First-principles data

| formula | space group | case | theory | remark | result |
|---|---|---|---|---|---|
| wurtzite ZnO | P63mc | P on O's site, charge -1, no free-carrier scattering, 1e20 defects/cm³, averaged over directions | HSE06 (partly with r²SCAN force constants) + T-matrix and Boltzmann transport | the same calculation in r2SCAN missed its lab check on dopants that give free carriers; the change in the bonds probably reaches beyond the atoms calculated | lattice thermal conductivity κL at room temperature in the mass-only approximation for defect scattering 53.6 W/m-K |
| In2O3 (Ia-3) with Cl on 4.17% of the O sites (1.9×10²¹ cm⁻³) | - | periodic array of neutral dopants, at the undoped r2SCAN lattice, no spin-orbit coupling | DFT (r2SCAN) | not checked against measurements | EF − EC 1.672 eV |
| freestanding (110)-oriented tetragonal ZrO2 (P42/nmc) thin film with a thickness of 6 cation layers | - | indices referred to a 3.6 × 3.6 × 5.2 Å cell, 1 × (2 N substituting for 3 O) per 26 Å² surface cell on each side | r²SCAN+rVV10 | not checked against measurements; it may have no barrier to the lower form; only metastable; the k-mesh can miss a band edge | electron affinity from the bulk band edge for the surface with the higher vacuum level 3.70 eV; electron affinity measured from the bulk EC to the lower of the two surface vacuum levels 1.99 eV |
| (0001) surface of wurtzite (P63mc) AlN | - | with water at a chemical potential of -1.5 eV from a free molecule's energy at 0 K, lowest termination found, mean of both sides, with OH⁻ added on the polarization's positive face and H⁺ added on its negative one | r²SCAN+rVV10 | this method missed its lab check | surface energy 1.06 J/m² |